Simulation summary

## BiSb3STe5 in Cm, neutral Te vacancy (site 3 of 5), 30-atom cell, from the pure elements
r2SCAN+D4 results
remark: doubtful: it includes the strain energy of another functional's geometry
E_form: 1.32 eV

## Fe1 Mn1 V2 in P4/mmm, No. 123, neutral Mn vacancy (Vac_Mn), supercell size: 32 atoms, reference: pure elements
r2SCAN results
remark: doubtful: it includes the strain energy of another functional's geometry
E_form: 1.86 eV

## trirutile magnesium antimonate, neutral Sb-on-Mg antisite (SbMg), supercell size: 36 atoms, reference: pure elements
LAK results
remark: doubtful: it includes the strain energy of another functional's geometry
E_form: 8.40 eV

## C1 Ge1 Si1 Sn1 in Pm, No. 6, neutral Si vacancy (VSi) (next to 4 Ge), supercell size: 24 atoms, reference: pure elements
r2SCAN results
E_form: 0.64 eV

## Al1 B1 In1 N3 in Cm, No. 8, neutral Al-on-In antisite (AlIn) (site 2 of 2), supercell size: 36 atoms, reference: pure elements
PBEsol results
E_form: -3.09 eV

## Sb4 Se3 Te3 in P1, No. 1, neutral Se-on-Te antisite (SeTe) (site 3 of 3), supercell size: 30 atoms, reference: pure elements
PBE+D3(BJ) results
remark: doubtful: it includes the strain energy of another functional's geometry
E_form: -0.04 eV

## Ge3 Ti5 in P63/mcm, No. 193, neutral interstitial H atom (H_i), supercell size: 32 atoms, chemical potential limit: Ti-rich
PBE results
remark: doubtful: it includes the strain energy of another functional's geometry
E_form: -0.48 eV

## GaAlPSb in R3m, neutral Sb-on-Al antisite, 28-atom cell, from the pure elements
PBE results
remark: doubtful: it includes the strain energy of another functional's geometry
E_form: 2.31 eV

## Al1 In5 Sb6 in Pmm2, No. 25, neutral Sb vacancy (VSb) (site 2 of 4), supercell size: 24 atoms, reference: pure elements
revPBE results
remark: doubtful: it includes the strain energy of another functional's geometry
E_form: 2.21 eV

## Al2 B1 Ga1 N4 in Pm, No. 6, neutral N vacancy (VN) (next to 4 Al), supercell size: 32 atoms, reference: pure elements
rev-vdW-DF2 results
E_form: 5.54 eV

## Cr1 K1 P2 S7 in C2, No. 5, neutral S self-interstitial (S_i), supercell size: 33 atoms, reference: pure elements
PBEsol results
remark: doubtful: it includes the strain energy of another functional's geometry
E_form: 0.20 eV

## Ag3 Au3 Sn2 in P-6m2, No. 187, neutral Au vacancy (VAu), supercell size: 24 atoms, reference: pure elements
PET-MAD-S 1.6 (machine-learned potential) results
E_form: 0.10 eV

## 2H-CuInO2 in P63/mmc, neutral Li interstitial, 32-atom cell, from the pure elements
PBEsol results
E_form: -0.52 eV

## B2 Co2 Fe1 Ni1 in Cm, No. 8, neutral Co-on-Ni antisite (CoNi), supercell size: 36 atoms, reference: pure elements
r2SCAN results
remark: doubtful: it includes the strain energy of another functional's geometry
E_form: -0.17 eV

## rutile iridium oxide, neutral O self-interstitial (O_i), supercell size: 24 atoms, chemical potential limit: Ir-rich
SevenNet-0 (machine-learned potential) results
E_form: 3.32 eV

## Ge4 Mo1 Nb1 in Pmc21, No. 26, neutral Nb self-interstitial (Nb_i), supercell size: 24 atoms, reference: pure elements
PBEsol results
E_form: 3.60 eV